formula  system  theory  remark  result
Si(100)-(2×1), with one H on each dimer atom  etch step (*Ge)2(*SiH)SiH + H2O2(g) → (*Ge)(*SiH)SiH(OH) + *Ge(OH) (H2O2 breaking the Si-Ge back bond; Ge in place of two of the site's Si neighbours), 1.18 nm² cell  RPBE//r2SCAN+rVV10  not checked against measurements  adsorption energy before reaction (negative if bound) 0.15 eV; reaction energy from the separated reactants to the product -2.62 eV; reaction energy relative to the separated reactants, at the most favorable site found -2.79 eV
OH-terminated α-cristobalite SiO2(101), 4.9 single SiOH/nm²  reaction O-Hf(NEt2)3* + NH3 → O-Hf(NH2)(NEt2)2* + HNEt2 (co-reactant's ligand exchange; following O-H* + Hf(NEt2)4 → O-Hf(NEt2)3* + HNEt2; the grafted Hf is bonded to one O and one OH of the surface), in-plane supercell area 1.63 nm²  RPBE//r2SCAN+rVV10  not checked against measurements  adsorption energy before reaction (negative if bound) -0.11 eV; energy of reaction between isolated reactants and isolated products -0.54 eV; ΔE_rxn from the separated reactants to the separated products, at the most favourable site found -0.91 eV; reaction energy to the adsorbed product state, referenced to the separated reactants, before desorption 0.56 eV; energy of desorption of the gaseous product -1.10 eV